- one Ga-for-Al substitution 2.3 Å deep in θ-CuAl2(001) with Al termination: rev-vdW-DF2 height of Ga above the clean surface's top atoms -2.32 Å, displacement of Ga from the lattice site 0.04 Å, distance from Ga to the nearest Cu 2.57 Å, distance from Ga to the nearest Al 2.66 Å, Bader charge of Ga -0.32 e, largest displacement of a host atom 0.05 Å
- Ga in place of one Al atom 2.5 Å below the Al/Sc-terminated Al3Sc(111) surface: rev-vdW-DF2 height of Ga above the clean surface's top atoms -2.51 Å, displacement of Ga from the lattice site 0.02 Å, distance from Ga to the nearest Sc 2.80 Å, distance from Ga to the nearest Al 2.85 Å, Bader charge of Ga -0.95 e, largest displacement of a host atom 0.04 Å
- one Ga-for-Si substitution 0.5 Å deep in tetragonal MoSi2(112) with Si termination: rev-vdW-DF2 height of Ga above the clean surface's top atoms -0.21 Å, displacement of Ga from the lattice site 0.27 Å, distance from Ga to the nearest Si 2.49 Å, distance from Ga to the nearest Mo 2.64 Å, Bader charge of Ga 0.05 e, largest displacement of a host atom 0.09 Å
- Ga in place of one Al atom in the top plane of the Al-terminated Al3Ta(110) surface: rev-vdW-DF2 height of Ga above the clean surface's top atoms -0.04 Å, displacement of Ga from the lattice site 0.04 Å, distance from Ga to the nearest Al 2.61 Å, distance from Ga to the nearest Ta 2.81 Å, Bader charge of Ga -0.85 e, largest displacement of a host atom 0.02 Å